Relaxed structures from a DFT study of the etch step (*N)Si(OH)3 + H2O(g) + H2O(g) → *NH + H2O(g) + Si(OH)4(g) (H2O breaking the last Si-N back bond, with a second H2O as the proton's relay; once the site has reacted with 2 H2O) on amorphous Si3N4 with 4.3 NH2 and 4.3 NH per nm²

They can include metastable forms, forms that only their symmetry keeps from distorting, and reference structures, such as a clean host or a free molecule. Many lattices were held, and may come from another functional. Learned potentials proposed many of the starting structures, and made any amorphous part.

A slab (35 H, 45 N, 5 O and 31 Si atoms), relaxed in r2SCAN+rVV10 with the first 39 atoms held:
116
Lattice="10.7284 0 0 0.5929 10.8538 0 0 0 25" pbc="T T F"
H 2.188 4.547 6
H 5.754 2.33 6.18
H 10.494 4.261 6.169
H 3.997 7.335 6.398
H 6.981 8.052 6.418
H 3.483 2.948 6.589
H 6.258 10.457 6.727
H 5.228 4.859 6.786
Si 1.007 4.577 6.898
H 1.956 8.568 7.009
H 10.335 1.802 7.179
N 3.734 6.919 7.282
Si 5.192 1.868 7.478
N 3.711 2.662 7.536
N 8.811 6.255 7.483
H 2.967 10.382 7.474
N 5.474 0.144 7.553
H 8.732 0.884 7.606
H 11.187 8.916 7.608
N 0.959 6.191 7.706
Si 7.428 7.49 7.714
N 8.138 0.096 7.828
Si 4.791 5.75 7.882
Si 2.231 7.385 7.867
N 10.335 8.554 8.019
N 1.193 3.546 8.275
Si 10.277 6.88 8.401
N 3.258 10.443 8.433
Si 10.619 2.415 8.501
N 6.178 6.616 8.522
Si 6.697 0.455 8.707
N 6.376 2.136 8.839
Si 2.889 3.427 8.774
Si 9.291 9.658 8.783
Si 8.696 4.95 8.914
N 7.897 8.588 8.904
N 9.094 3.269 8.985
N 3.942 4.813 9.137
N 2.371 7.853 9.543
Si 2.256 0.781 9.639
N 0.537 1.145 9.582
Si 3.49 9.26 9.638
Si 7.471 3.043 9.833
N 9.796 5.98 9.78
N 7.271 4.745 9.864
N 3.08 2.243 9.988
N 4.989 8.634 9.991
Si 6.657 8.912 10.049
Si 6.445 6.2 10.207
N 7.108 10.536 10.341
N 9.656 10.452 10.315
Si 3.919 5.097 10.825
Si 10.493 0.289 10.896
N 3.401 10.549 10.872
Si 1.969 7.07 11.096
N 7.089 7.567 11.07
N 5.032 6.271 11.23
N 2.287 5.363 11.262
Si 10.023 5.792 11.433
N 7.699 2.551 11.476
Si 8.42 10.341 11.522
Si 3.65 2.438 11.606
N 4.605 3.795 11.621
Si 4.739 7.92 11.592
N 0.969 9.787 11.748
N 10.499 4.161 11.79
N 11.108 7.105 11.75
N 3.063 7.966 12.14
N 4.738 1.265 12.234
N 10.242 1.429 12.156
Si 9.336 2.888 12.261
Si 4.474 10.647 12.272
H 1.463 2.06 12.443
Si 1.413 4.298 12.377
N 8.951 8.88 12.419
N 2.211 2.763 12.54
H 5.095 4.002 12.489
N 8.708 6.016 12.491
Si 10.635 8.608 12.466
N 5.428 9.232 12.491
Si 6.436 1.8 12.562
Si 7.91 7.507 12.567
N 7.385 0.419 12.894
Si 2.205 9.324 12.859
H 10.284 0.994 13.075
H 8.687 5.394 13.292
H 5.668 9.095 13.468
N 3.254 10.497 13.54
H 7.797 10.703 13.714
N 6.157 2.876 13.865
N 9.067 3.246 13.937
N 0.904 8.766 13.925
N 1.331 4.907 13.99
H 1.053 5.872 14.114
N 7.075 7.5 14.052
H 2.68 2.433 14.213
H 6.922 3.4 14.267
H 9.912 3.635 14.356
H 8.752 2.474 14.515
H 5.408 2.669 14.514
H 6.781 6.639 14.487
H 2.075 4.676 14.636
H 3.939 7.674 14.592
H 1.018 8.014 14.595
H 7.19 8.243 14.726
H 0.777 10.523 14.868
Si 2.209 0.472 14.964
O 0.573 0.549 15.071
O 2.871 1.945 15.061
O 4.148 7.853 15.519
O 6.186 9.898 15.478
H 5.532 9.179 15.589
H 3.613 8.631 15.758
H 5.766 10.646 15.917
O 3.357 10.443 16.256
H 2.941 10.66 17.096

A slab (35 H, 45 N, 5 O and 31 Si atoms), relaxed in r2SCAN+rVV10 with the first 39 atoms held:
116
Lattice="10.7284 0 0 0.5929 10.8538 0 0 0 25" pbc="T T F"
H 2.188 4.547 6
H 5.754 2.33 6.18
H 10.494 4.261 6.169
H 3.997 7.335 6.398
H 6.981 8.052 6.418
H 3.483 2.948 6.589
H 6.258 10.457 6.727
H 5.228 4.859 6.786
Si 1.007 4.577 6.898
H 1.956 8.568 7.009
H 10.335 1.802 7.179
N 3.734 6.919 7.282
Si 5.192 1.868 7.478
N 3.711 2.662 7.536
N 8.811 6.255 7.483
H 2.967 10.382 7.474
N 5.474 0.144 7.553
H 8.732 0.884 7.606
H 11.187 8.916 7.608
N 0.959 6.191 7.706
Si 7.428 7.49 7.714
N 8.138 0.096 7.828
Si 4.791 5.75 7.882
Si 2.231 7.385 7.867
N 10.335 8.554 8.019
N 1.193 3.546 8.275
Si 10.277 6.88 8.401
N 3.258 10.443 8.433
Si 10.619 2.415 8.501
N 6.178 6.616 8.522
Si 6.697 0.455 8.707
N 6.376 2.136 8.839
Si 2.889 3.427 8.774
Si 9.291 9.658 8.783
Si 8.696 4.95 8.914
N 7.897 8.588 8.904
N 9.094 3.269 8.985
N 3.942 4.813 9.137
N 2.371 7.853 9.543
Si 2.249 0.79 9.63
N 0.534 1.143 9.58
Si 3.477 9.262 9.645
Si 7.467 3.048 9.831
N 9.796 5.961 9.781
N 7.269 4.749 9.862
N 3.095 2.235 9.97
N 4.984 8.658 10.015
Si 6.656 8.915 10.044
Si 6.443 6.203 10.209
N 9.667 10.432 10.32
N 7.113 10.536 10.341
Si 3.91 5.1 10.823
Si 10.487 0.304 10.91
N 3.366 10.559 10.886
Si 1.953 7.077 11.081
N 7.075 7.579 11.077
N 5.027 6.272 11.22
N 2.28 5.376 11.255
Si 10.018 5.811 11.448
N 7.679 2.568 11.476
Si 8.424 10.342 11.524
Si 3.616 2.443 11.607
N 4.574 3.8 11.637
Si 4.738 7.914 11.604
N 11.079 7.156 11.661
N 0.965 9.83 11.817
N 10.485 4.184 11.866
N 10.207 1.441 12.145
N 3.056 7.962 12.13
N 4.729 1.264 12.193
Si 4.48 10.654 12.227
Si 9.316 2.892 12.275
H 1.396 2.069 12.354
Si 1.426 4.312 12.376
N 8.934 8.893 12.435
Si 6.417 1.809 12.546
N 2.159 2.747 12.477
H 5.058 4.004 12.509
N 8.71 6.052 12.518
Si 10.62 8.607 12.458
N 5.399 9.229 12.533
Si 7.882 7.525 12.584
N 7.361 0.426 12.879
Si 2.177 9.266 12.891
H 10.366 1.041 13.081
H 8.7 5.41 13.305
H 5.541 9.082 13.53
N 3.273 10.453 13.638
H 7.888 10.75 13.738
N 6.11 2.856 13.863
N 1.497 5.168 13.88
N 0.901 8.629 13.918
N 9.007 3.185 13.962
H 2.319 5.737 14.041
N 6.984 7.444 14.043
H 6.858 3.371 14.304
H 3.858 9.93 14.308
H 8.613 2.376 14.437
H 9.883 3.377 14.445
H 1.019 7.748 14.411
H 5.36 2.57 14.481
H 7.046 6.581 14.563
H 0.779 10.335 14.643
O 0.369 0.444 14.699
H 1.18 4.733 14.736
H 6.863 8.228 14.671
H 2.213 2.994 14.925
Si 1.968 0.826 15.109
O 3.7 1.241 15.199
O 1.537 2.433 15.32
O 5.553 9.776 15.529
H 5.222 10.713 15.474
H 3.793 1.735 16.022
H 5.083 9.431 16.297
O 2.714 10.706 16.464
H 1.863 10.368 16.757

A slab (35 H, 45 N, 5 O and 31 Si atoms), relaxed in r2SCAN+rVV10 with the first 39 atoms held:
116
Lattice="10.7284 0 0 0.5929 10.8538 0 0 0 25" pbc="T T F"
H 2.188 4.547 6
H 5.754 2.33 6.18
H 10.494 4.261 6.169
H 3.997 7.335 6.398
H 6.981 8.052 6.418
H 3.483 2.948 6.589
H 6.258 10.457 6.727
H 5.228 4.859 6.786
Si 1.007 4.577 6.898
H 1.956 8.568 7.009
H 10.335 1.802 7.179
N 3.734 6.919 7.282
Si 5.192 1.868 7.478
N 3.711 2.662 7.536
N 8.811 6.255 7.483
H 2.967 10.382 7.474
N 5.474 0.144 7.553
H 8.732 0.884 7.606
H 11.187 8.916 7.608
N 0.959 6.191 7.706
Si 7.428 7.49 7.714
N 8.138 0.096 7.828
Si 4.791 5.75 7.882
Si 2.231 7.385 7.867
N 10.335 8.554 8.019
N 1.193 3.546 8.275
Si 10.277 6.88 8.401
N 3.258 10.443 8.433
Si 10.619 2.415 8.501
N 6.178 6.616 8.522
Si 6.697 0.455 8.707
N 6.376 2.136 8.839
Si 2.889 3.427 8.774
Si 9.291 9.658 8.783
Si 8.696 4.95 8.914
N 7.897 8.588 8.904
N 9.094 3.269 8.985
N 3.942 4.813 9.137
N 2.371 7.853 9.543
Si 2.251 0.782 9.636
N 0.534 1.146 9.582
Si 3.488 9.26 9.64
Si 7.469 3.046 9.828
N 9.8 5.975 9.789
N 7.272 4.748 9.865
N 3.074 2.245 9.989
N 4.99 8.64 10.011
Si 6.659 8.906 10.051
Si 6.445 6.203 10.209
N 7.107 10.532 10.343
N 9.656 10.454 10.315
Si 3.917 5.1 10.822
Si 10.491 0.294 10.904
N 3.397 10.55 10.863
Si 1.958 7.079 11.095
N 7.108 7.561 11.065
N 5.031 6.274 11.229
N 2.279 5.363 11.25
N 7.687 2.561 11.469
Si 10.014 5.813 11.453
Si 8.421 10.346 11.522
Si 3.646 2.433 11.607
N 4.587 3.8 11.63
Si 4.714 7.915 11.605
N 10.488 4.179 11.847
N 11.101 7.122 11.76
N 0.971 9.795 11.752
N 3.046 7.964 12.133
N 4.75 1.26 12.202
N 10.23 1.437 12.158
Si 4.489 10.638 12.239
Si 9.316 2.887 12.27
Si 1.419 4.291 12.355
N 8.946 8.893 12.433
Si 6.426 1.812 12.549
H 1.482 2.034 12.494
H 5.069 3.998 12.506
N 8.718 6.048 12.538
Si 10.637 8.629 12.487
N 5.446 9.211 12.512
N 2.213 2.756 12.557
Si 7.893 7.527 12.576
N 7.385 0.437 12.885
Si 2.205 9.338 12.874
H 10.268 1.009 13.083
H 8.64 5.365 13.284
H 5.494 9.048 13.514
N 3.263 10.524 13.472
H 7.867 10.746 13.729
N 6.128 2.902 13.841
N 8.973 3.224 13.93
N 0.91 8.8 13.942
N 1.45 4.977 13.979
H 1.052 5.914 13.996
N 7.005 7.485 14.056
H 6.908 3.436 14.203
H 2.63 2.32 14.25
H 2.407 5.064 14.318
H 8.575 2.438 14.435
H 3.579 10.473 14.435
H 9.793 3.497 14.467
H 5.515 2.57 14.574
H 7.083 6.641 14.607
H 1.017 8.073 14.639
H 7.012 8.289 14.667
H 0.991 10.829 14.999
O 0.197 0.91 15.164
O 2.704 2.077 15.214
H 0.833 4.006 15.327
H 4.036 0.988 15.522
O 4.737 0.3 15.595
Si 1.241 1.914 15.932
O 0.486 3.347 15.992
H 4.835 0.169 16.543
O 1.644 1.334 17.405
H 0.924 1.099 17.991

A slab (35 H, 45 N, 5 O and 31 Si atoms), relaxed in r2SCAN+rVV10 with the first 39 atoms held:
116
Lattice="10.7284 0 0 0.5929 10.8538 0 0 0 25" pbc="T T F"
H 2.188 4.547 6
H 5.754 2.33 6.18
H 10.494 4.261 6.169
H 3.997 7.335 6.398
H 6.981 8.052 6.418
H 3.483 2.948 6.589
H 6.258 10.457 6.727
H 5.228 4.859 6.786
Si 1.007 4.577 6.898
H 1.956 8.568 7.009
H 10.335 1.802 7.179
N 3.734 6.919 7.282
Si 5.192 1.868 7.478
N 3.711 2.662 7.536
N 8.811 6.255 7.483
H 2.967 10.382 7.474
N 5.474 0.144 7.553
H 8.732 0.884 7.606
H 11.187 8.916 7.608
N 0.959 6.191 7.706
Si 7.428 7.49 7.714
N 8.138 0.096 7.828
Si 4.791 5.75 7.882
Si 2.231 7.385 7.867
N 10.335 8.554 8.019
N 1.193 3.546 8.275
Si 10.277 6.88 8.401
N 3.258 10.443 8.433
Si 10.619 2.415 8.501
N 6.178 6.616 8.522
Si 6.697 0.455 8.707
N 6.376 2.136 8.839
Si 2.889 3.427 8.774
Si 9.291 9.658 8.783
Si 8.696 4.95 8.914
N 7.897 8.588 8.904
N 9.094 3.269 8.985
N 3.942 4.813 9.137
N 2.371 7.853 9.543
Si 2.254 0.782 9.641
N 0.536 1.145 9.584
Si 3.483 9.264 9.644
Si 7.467 3.045 9.835
N 9.793 5.98 9.778
N 7.274 4.75 9.873
N 3.088 2.238 9.982
N 4.99 8.655 10.015
Si 6.658 8.913 10.04
Si 6.434 6.201 10.207
N 9.659 10.448 10.315
N 7.108 10.532 10.346
Si 3.915 5.089 10.826
Si 10.495 0.289 10.904
N 3.395 10.548 10.876
Si 1.967 7.07 11.092
N 7.064 7.575 11.076
N 5.018 6.274 11.222
N 2.288 5.361 11.274
Si 10.028 5.801 11.433
N 7.691 2.551 11.476
Si 8.424 10.334 11.521
Si 3.654 2.432 11.602
N 4.618 3.787 11.612
Si 4.741 7.924 11.601
N 11.107 7.116 11.724
N 10.484 4.159 11.776
N 0.966 9.789 11.762
N 3.056 7.959 12.143
N 4.737 1.25 12.227
N 10.238 1.43 12.159
Si 9.328 2.884 12.255
Si 4.465 10.635 12.284
Si 1.393 4.292 12.373
N 8.941 8.871 12.415
H 1.478 2.059 12.468
N 2.217 2.773 12.525
H 5.06 4.01 12.502
N 8.764 6.062 12.537
Si 10.63 8.602 12.465
Si 6.43 1.797 12.566
Si 7.882 7.506 12.571
N 5.401 9.198 12.591
N 7.393 0.42 12.887
Si 2.195 9.318 12.883
H 10.301 1.007 13.084
H 8.558 5.306 13.184
N 3.244 10.502 13.55
H 5.3 9.039 13.601
H 3.645 6.588 13.723
H 7.873 10.712 13.721
N 6.144 2.847 13.879
N 9.041 3.272 13.92
N 0.893 8.744 13.929
N 1.257 4.873 13.991
N 6.976 7.285 14.019
H 0.723 5.721 14.134
H 5.093 6.283 14.138
H 2.645 2.492 14.241
H 6.865 3.436 14.268
H 9.9 3.614 14.352
O 4.168 6.189 14.441
H 8.671 2.525 14.498
H 5.358 2.687 14.495
H 2.097 4.897 14.56
H 1.017 7.986 14.59
H 6.568 8.039 14.562
H 7.462 6.674 14.666
H 0.767 10.534 14.877
Si 2.196 0.5 14.966
O 0.556 0.57 15.033
O 2.844 1.977 15.064
H 4.596 7.778 15.483
O 5.123 8.58 15.644
H 4.505 9.254 15.983
O 3.341 10.506 16.273
H 2.592 0.053 17.132

A slab (35 H, 45 N, 5 O and 31 Si atoms), relaxed in r2SCAN+rVV10 with the first 39 atoms held:
116
Lattice="10.7284 0 0 0.5929 10.8538 0 0 0 25" pbc="T T F"
H 2.188 4.547 6
H 5.754 2.33 6.18
H 10.494 4.261 6.169
H 3.997 7.335 6.398
H 6.981 8.052 6.418
H 3.483 2.948 6.589
H 6.258 10.457 6.727
H 5.228 4.859 6.786
Si 1.007 4.577 6.898
H 1.956 8.568 7.009
H 10.335 1.802 7.179
N 3.734 6.919 7.282
Si 5.192 1.868 7.478
N 3.711 2.662 7.536
N 8.811 6.255 7.483
H 2.967 10.382 7.474
N 5.474 0.144 7.553
H 8.732 0.884 7.606
H 11.187 8.916 7.608
N 0.959 6.191 7.706
Si 7.428 7.49 7.714
N 8.138 0.096 7.828
Si 4.791 5.75 7.882
Si 2.231 7.385 7.867
N 10.335 8.554 8.019
N 1.193 3.546 8.275
Si 10.277 6.88 8.401
N 3.258 10.443 8.433
Si 10.619 2.415 8.501
N 6.178 6.616 8.522
Si 6.697 0.455 8.707
N 6.376 2.136 8.839
Si 2.889 3.427 8.774
Si 9.291 9.658 8.783
Si 8.696 4.95 8.914
N 7.897 8.588 8.904
N 9.094 3.269 8.985
N 3.942 4.813 9.137
N 2.371 7.853 9.543
Si 2.256 0.783 9.641
N 0.537 1.149 9.585
Si 3.49 9.258 9.631
Si 7.471 3.044 9.834
N 9.795 5.979 9.783
N 7.274 4.747 9.87
N 3.077 2.245 9.992
N 4.991 8.634 9.985
Si 6.66 8.911 10.048
Si 6.439 6.196 10.203
N 7.108 10.532 10.339
N 9.653 10.456 10.315
Si 3.919 5.087 10.828
Si 10.489 0.298 10.895
N 3.405 10.541 10.864
Si 1.973 7.064 11.092
N 7.084 7.559 11.072
N 5.027 6.27 11.228
N 2.293 5.355 11.281
Si 10.039 5.8 11.44
N 7.702 2.565 11.475
Si 8.419 10.339 11.527
Si 3.657 2.436 11.613
N 4.622 3.788 11.611
Si 4.732 7.918 11.576
N 0.389 7.117 11.729
N 0.968 9.795 11.738
N 10.498 4.157 11.786
N 3.061 7.969 12.129
N 4.755 1.256 12.209
N 10.247 1.428 12.17
Si 4.497 10.64 12.242
Si 9.335 2.888 12.261
Si 1.408 4.285 12.393
N 8.953 8.869 12.413
H 5.086 3.992 12.497
Si 10.642 8.609 12.461
N 5.45 9.215 12.483
Si 6.445 1.802 12.559
H 1.519 2.046 12.572
N 2.245 2.774 12.577
N 8.792 6.076 12.569
Si 7.894 7.51 12.567
Si 2.206 9.346 12.844
N 7.399 0.427 12.886
H 10.163 0.94 13.058
H 8.558 5.315 13.2
H 5.674 9.135 13.471
N 3.284 10.494 13.506
H 7.793 10.747 13.732
N 6.136 2.874 13.857
N 9.046 3.268 13.926
N 0.924 8.765 13.913
N 1.261 4.888 14.003
H 3.565 7.32 14.015
H 0.755 5.756 14.129
H 6.029 7.208 14.125
N 7.015 7.465 14.072
H 6.882 3.422 14.26
H 2.819 2.367 14.369
H 9.895 3.625 14.364
H 8.664 2.53 14.508
H 5.431 2.599 14.53
H 2.079 4.884 14.601
H 1.065 7.995 14.559
H 7.498 6.876 14.745
O 4.044 7.237 14.86
Si 2.496 0.325 15.054
O 3.115 1.822 15.135
H 6.905 9.101 15.057
H 1.038 10.389 15.138
H 3.971 8.111 15.274
O 6.782 10.042 15.307
O 0.921 0.322 15.473
H 5.9 10.103 15.705
O 3.959 10.213 16.093
H 3.779 10.345 17.029

A slab (35 H, 45 N, 5 O and 31 Si atoms), relaxed in r2SCAN+rVV10 with the first 39 atoms held:
116
Lattice="10.7284 0 0 0.5929 10.8538 0 0 0 25" pbc="T T F"
H 2.188 4.547 6
H 5.754 2.33 6.18
H 10.494 4.261 6.169
H 3.997 7.335 6.398
H 6.981 8.052 6.418
H 3.483 2.948 6.589
H 6.258 10.457 6.727
H 5.228 4.859 6.786
Si 1.007 4.577 6.898
H 1.956 8.568 7.009
H 10.335 1.802 7.179
N 3.734 6.919 7.282
Si 5.192 1.868 7.478
N 3.711 2.662 7.536
N 8.811 6.255 7.483
H 2.967 10.382 7.474
N 5.474 0.144 7.553
H 8.732 0.884 7.606
H 11.187 8.916 7.608
N 0.959 6.191 7.706
Si 7.428 7.49 7.714
N 8.138 0.096 7.828
Si 4.791 5.75 7.882
Si 2.231 7.385 7.867
N 10.335 8.554 8.019
N 1.193 3.546 8.275
Si 10.277 6.88 8.401
N 3.258 10.443 8.433
Si 10.619 2.415 8.501
N 6.178 6.616 8.522
Si 6.697 0.455 8.707
N 6.376 2.136 8.839
Si 2.889 3.427 8.774
Si 9.291 9.658 8.783
Si 8.696 4.95 8.914
N 7.897 8.588 8.904
N 9.094 3.269 8.985
N 3.942 4.813 9.137
N 2.371 7.853 9.543
Si 2.256 0.786 9.64
N 0.537 1.149 9.587
Si 3.481 9.264 9.64
Si 7.469 3.045 9.837
N 9.791 5.981 9.783
N 7.273 4.748 9.869
N 3.083 2.246 9.99
N 4.99 8.653 10.008
Si 6.658 8.91 10.039
Si 6.437 6.198 10.205
N 7.106 10.53 10.346
N 9.658 10.454 10.312
Si 3.913 5.088 10.826
Si 10.498 0.288 10.903
N 3.4 10.549 10.865
Si 1.962 7.069 11.096
N 7.076 7.57 11.07
N 5.021 6.274 11.215
N 2.288 5.36 11.278
Si 10.023 5.8 11.442
N 7.693 2.56 11.48
Si 8.426 10.336 11.516
Si 3.652 2.437 11.613
N 4.618 3.791 11.621
Si 4.723 7.918 11.585
N 11.104 7.112 11.739
N 0.974 9.783 11.742
N 10.49 4.161 11.791
N 3.054 7.962 12.138
N 4.746 1.249 12.211
N 10.24 1.426 12.17
Si 9.331 2.887 12.264
Si 4.475 10.637 12.257
Si 1.403 4.294 12.396
N 8.948 8.878 12.417
H 1.499 2.05 12.534
H 5.026 4.037 12.522
N 8.74 6.055 12.54
Si 10.64 8.608 12.48
Si 6.431 1.804 12.567
N 2.229 2.774 12.56
Si 7.892 7.518 12.559
N 5.412 9.191 12.566
N 7.395 0.424 12.877
Si 2.195 9.326 12.884
H 10.23 0.964 13.077
H 8.59 5.321 13.226
N 3.27 10.496 13.522
H 5.279 9.022 13.561
H 3.747 6.444 13.67
H 7.922 10.742 13.732
N 6.145 2.814 13.904
N 9.041 3.285 13.925
N 0.896 8.775 13.927
N 1.286 4.887 14.008
N 6.984 7.39 14.05
H 0.87 5.796 14.167
H 5.196 6.416 14.197
H 2.761 2.422 14.316
H 6.822 3.464 14.27
H 9.895 3.627 14.365
O 4.301 6.058 14.369
H 8.629 2.572 14.515
H 5.331 2.676 14.489
H 6.799 8.251 14.549
H 2.092 4.781 14.613
H 7.462 6.774 14.702
H 1.088 8.087 14.653
Si 2.42 0.398 15.035
O 3.051 1.891 15.096
H 0.966 10.463 15.056
O 0.813 0.441 15.328
H 3.323 7.041 15.629
O 2.634 7.604 16.029
H 3.07 8.456 16.185
O 3.807 10.335 16.158
H 3.817 10.688 17.053

A slab (35 H, 45 N, 5 O and 31 Si atoms), relaxed in r2SCAN+rVV10 with the first 39 atoms held:
116
Lattice="10.7284 0 0 0.5929 10.8538 0 0 0 25" pbc="T T F"
H 2.188 4.547 6
H 5.754 2.33 6.18
H 10.494 4.261 6.169
H 3.997 7.335 6.398
H 6.981 8.052 6.418
H 3.483 2.948 6.589
H 6.258 10.457 6.727
H 5.228 4.859 6.786
Si 1.007 4.577 6.898
H 1.956 8.568 7.009
H 10.335 1.802 7.179
N 3.734 6.919 7.282
Si 5.192 1.868 7.478
N 3.711 2.662 7.536
N 8.811 6.255 7.483
H 2.967 10.382 7.474
N 5.474 0.144 7.553
H 8.732 0.884 7.606
H 11.187 8.916 7.608
N 0.959 6.191 7.706
Si 7.428 7.49 7.714
N 8.138 0.096 7.828
Si 4.791 5.75 7.882
Si 2.231 7.385 7.867
N 10.335 8.554 8.019
N 1.193 3.546 8.275
Si 10.277 6.88 8.401
N 3.258 10.443 8.433
Si 10.619 2.415 8.501
N 6.178 6.616 8.522
Si 6.697 0.455 8.707
N 6.376 2.136 8.839
Si 2.889 3.427 8.774
Si 9.291 9.658 8.783
Si 8.696 4.95 8.914
N 7.897 8.588 8.904
N 9.094 3.269 8.985
N 3.942 4.813 9.137
N 2.371 7.853 9.543
Si 2.256 0.782 9.639
N 0.538 1.146 9.585
Si 3.489 9.26 9.641
Si 7.471 3.045 9.831
N 9.795 5.98 9.78
N 7.27 4.745 9.861
N 3.081 2.243 9.988
N 4.989 8.636 10.002
Si 6.659 8.909 10.052
Si 6.448 6.202 10.208
N 9.661 10.449 10.315
N 7.11 10.534 10.343
Si 3.919 5.095 10.825
Si 10.497 0.288 10.901
N 3.402 10.552 10.871
Si 1.964 7.068 11.093
N 7.097 7.565 11.071
N 5.035 6.268 11.234
N 2.286 5.358 11.264
Si 10.015 5.795 11.435
N 7.696 2.558 11.473
Si 8.425 10.339 11.522
Si 3.651 2.433 11.605
N 4.605 3.791 11.619
Si 4.726 7.914 11.597
N 11.105 7.105 11.75
N 10.492 4.161 11.79
N 0.975 9.791 11.763
N 3.056 7.964 12.127
N 4.738 1.259 12.235
N 10.243 1.432 12.159
Si 9.329 2.889 12.261
Si 4.476 10.638 12.266
Si 1.405 4.293 12.372
N 8.955 8.883 12.421
H 1.468 2.055 12.461
N 2.214 2.761 12.546
H 5.107 4.003 12.478
N 8.7 6.017 12.494
Si 10.637 8.609 12.47
N 5.426 9.217 12.506
Si 6.439 1.797 12.556
Si 7.911 7.515 12.574
N 7.397 0.426 12.887
Si 2.21 9.305 12.873
H 10.255 0.985 13.072
H 8.699 5.419 13.313
H 5.589 9.073 13.498
N 3.27 10.476 13.548
H 7.826 10.729 13.725
N 6.155 2.861 13.867
N 9.053 3.241 13.937
N 0.905 8.757 13.933
N 1.307 4.889 13.993
H 1.005 5.848 14.109
N 7.15 7.515 14.097
H 2.698 2.419 14.214
H 6.907 3.402 14.272
H 9.9 3.62 14.36
H 6.542 6.777 14.418
H 8.733 2.465 14.508
H 5.363 2.711 14.476
H 2.088 4.702 14.609
H 1.021 7.999 14.595
H 7.051 8.349 14.652
H 0.817 10.502 14.899
Si 2.252 0.45 14.972
O 0.623 0.518 15.126
O 2.917 1.926 15.055
H 5.443 0.342 15.491
O 6.597 10.412 15.451
H 6.115 9.735 15.964
O 3.444 10.46 16.28
O 5.058 8.282 16.38
H 4.321 8.927 16.386
H 3.101 10.781 17.12
H 5.075 7.892 17.258

A slab (29 H, 45 N and 30 Si atoms), relaxed in r2SCAN+rVV10 with the first 39 atoms held:
104
Lattice="10.7284 0 0 0.5929 10.8538 0 0 0 25" pbc="T T F"
H 2.188 4.547 6
H 5.754 2.33 6.18
H 10.494 4.261 6.169
H 3.997 7.335 6.398
H 6.981 8.052 6.418
H 3.483 2.948 6.589
H 6.258 10.457 6.727
H 5.228 4.859 6.786
Si 1.007 4.577 6.898
H 1.956 8.568 7.009
H 10.335 1.802 7.179
N 3.734 6.919 7.282
Si 5.192 1.868 7.478
N 3.711 2.662 7.536
N 8.811 6.255 7.483
H 2.967 10.382 7.474
N 5.474 0.144 7.553
H 8.732 0.884 7.606
H 11.187 8.916 7.608
N 0.959 6.191 7.706
Si 7.428 7.49 7.714
N 8.138 0.096 7.828
Si 4.791 5.75 7.882
Si 2.231 7.385 7.867
N 10.335 8.554 8.019
N 1.193 3.546 8.275
Si 10.277 6.88 8.401
N 3.258 10.443 8.433
Si 10.619 2.415 8.501
N 6.178 6.616 8.522
Si 6.697 0.455 8.707
N 6.376 2.136 8.839
Si 2.889 3.427 8.774
Si 9.291 9.658 8.783
Si 8.696 4.95 8.914
N 7.897 8.588 8.904
N 9.094 3.269 8.985
N 3.942 4.813 9.137
N 2.371 7.853 9.543
Si 2.267 0.788 9.638
N 0.542 1.15 9.595
Si 3.489 9.264 9.638
Si 7.471 3.045 9.827
N 9.796 5.976 9.78
N 7.272 4.745 9.867
N 3.091 2.248 9.989
N 4.987 8.624 9.986
Si 6.654 8.907 10.053
Si 6.442 6.199 10.206
N 9.672 10.434 10.32
N 7.114 10.532 10.343
Si 3.915 5.096 10.826
Si 10.511 0.277 10.907
N 3.421 10.559 10.855
Si 1.964 7.078 11.1
N 7.11 7.556 11.062
N 5.032 6.274 11.237
N 2.286 5.364 11.27
Si 10.029 5.792 11.434
N 7.697 2.554 11.471
Si 8.429 10.332 11.516
Si 3.638 2.437 11.624
N 4.603 3.793 11.622
Si 4.7 7.922 11.587
N 11.102 7.111 11.74
N 10.496 4.152 11.783
N 0.983 9.793 11.788
N 3.047 7.978 12.143
N 4.743 1.263 12.239
N 10.233 1.418 12.172
Si 9.336 2.888 12.25
Si 4.478 10.638 12.262
Si 1.415 4.275 12.373
N 8.954 8.884 12.444
Si 6.433 1.803 12.543
H 1.482 2.036 12.534
H 5.078 4.014 12.493
N 8.731 6.032 12.516
Si 10.645 8.607 12.486
N 5.433 9.218 12.472
N 2.214 2.756 12.555
Si 7.914 7.512 12.554
N 7.398 0.429 12.884
Si 2.199 9.312 12.944
H 10.095 0.909 13.041
H 8.673 5.384 13.293
H 5.668 9.022 13.443
N 3.323 10.443 13.565
H 7.845 10.703 13.701
N 6.186 2.885 13.853
N 9.068 3.265 13.928
N 0.888 8.744 13.947
N 1.304 4.913 13.985
H 1.101 5.904 14.048
N 7.024 7.561 14.047
H 2.344 0.388 14.054
H 6.956 3.428 14.218
H 9.91 3.668 14.337
H 6.535 6.711 14.305
H 8.73 2.516 14.521
H 5.46 2.692 14.525
H 2.103 4.701 14.57
H 0.977 8.041 14.667
H 7.558 7.885 14.844
